First-principles data

Compound, Symmetry, System, Method, Remark, Work function Φ [eV]
Al₂Ag₅, "I4/mmm, no. 139", "(110) surface, 4.3 Å thick", GGA-PBEsol, -, 4.44
AlIn₂Sb₃, "Pmmn, no. 59", "(100) surface, 12.5 Å thick", LDA, -, 4.44
Co₃MoTi₄, "P4/mmm, no. 123", "(110) surface, 8.5 Å thick", r²SCAN, -, 4.24
PdCoSi₄, "R3̄m, no. 166", "(112̄0) surface, 3.9 Å thick", r²SCAN, -, 4.63
BaRh2In, -, "(10-10) film, about 12 Å thick (on the ordered crystal's own axes), with Cu for the outermost Rh", r²SCAN, -, 3.28
W₅V₄, "C2/m, no. 12", "(010) surface, 8.6 Å thick", GGA-PBEsol, -, 4.85
PtPd₂Ge₂, "Cmc2₁, no. 36", "(010) surface, 20.4 Å thick", vdW-DF-cx, -, 4.49
ReOF₂, "C2/m, no. 12", "ultrathin sheet, number of layers: 2", rVV10, doubtful, 7.19
Al₇Ga₂W₂, -, "(010) thin film, thickness t ≈ 12 Å (ordered-cell indices), Cd substitution at the outermost Ga sites", HSE06, -, 3.37
Ga₄Ni₂CoCa, "R3̄m, no. 166", "(112̄0) surface, 6.0 Å thick", HSE12s, -, 4.20
Mo₃W₅, "R32, no. 155", "(101̄0) surface, 6.1 Å thick", HSE06, -, 4.47
Ni₂RhFe, "I4/mmm, no. 139", "(100) surface, 5.3 Å thick", r²SCAN, -, 4.62
LaScCu4, P6/mmm, "(10-10) surface, 11.0 Å film", rev-vdW-DF2, -, 4.24
Pr2O2Te, I4/mmm, "(101) surface, 7.6 Å film", PBEsol+SOC, -, 2.18
MnNi3Ga2, P-3m1, "(10-10) surface, 14.0 Å film", GGA-PBEsol, -, 4.75
NiPd₃Co₂, "P3m1, no. 156", "(112̄0) surface, 5.3 Å thick", r²SCAN, -, 4.74
Al₂Mo₃C, "P4₁32, no. 213", "(001) surface, 5.1 Å thick", r2SCAN+SOC, -, 4.21
Ga₄CuNi₂Y, "R3̄m, no. 166", "(112̄0) surface, 10.1 Å thick", r2SCAN+rVV10, -, 4.35
MoSn2O6, P42/mnm, "(001) surface, 19.4 Å film", r²SCAN, -, 4.34
Ga₂Zn₂LaCa₂, "R3̄m, no. 166", "(112̄0) surface, 8.8 Å thick", r²SCAN, -, 3.42
CuTi₃, "P4/mmm, no. 123", "(110) surface, 6.1 Å thick", GGA-PBEsol, -, 4.00
CaLaS2, P4/mmm, "(110) surface, 17.2 Å film", SCAN+rVV10, -, 1.95
GaZnNi₄Hf₂, "P3̄m1, no. 164", "(101̄0) surface, 10.5 Å thick", HSE06, -, 3.76
NiSeS, "P2₁3, no. 198", "(001) surface, 14.2 Å thick", LDA, -, 4.99